Calculated properties

* Ru(c-CCHCHCHCH)* → Ru* + c-CCHCHCHCH* on Ru(0001): harmonic transition-state theory on r2SCAN+rVV10//rev-vdW-DF2 (remark: the same calculation in rev-vdW-DF2 missed its lab check on barriers) lg(k_fwd/s⁻¹) at 200 °C 3.9, lg(k_fwd/s⁻¹) at 300 °C 5.5, lg(k_fwd/s⁻¹) at 400 °C 6.7, log10 of the reverse rate coefficient in s⁻¹ per surface site at 300 °C, for unit coverages of the reacting species 9.6
* surface step Mo((CH3)3CN)Cl2* → MoCl2* + (CH3)3CN* on the Mo(110) surface: harmonic transition-state theory on r2SCAN+rVV10//rev-vdW-DF2 (remark: the same calculation in rev-vdW-DF2 missed its lab check on barriers; a bond is so stretched that an adsorbate may be little more than its pieces) lg(k_fwd/s⁻¹) at 200 °C 5.9, lg(k_fwd/s⁻¹) at 300 °C 7.1, lg(k_fwd/s⁻¹) at 400 °C 7.9